Computed values

formula & symmetry & system & method & remark & result \\
\hline
O2P2Pt & R-3m, no. 166 & at 3 GPa & r2SCAN+rVV10 & doubtful & mean radius of the first coordination shell around the phosphorus site 2.145 angstrom \\
C2SiZnZr4 & P-6m2, no. 187 & - & SevenNet-0 (machine-learned potential) & - & minimum optical phonon frequency ω_min at the Γ point (imaginary modes negative) 61.56 1/cm \\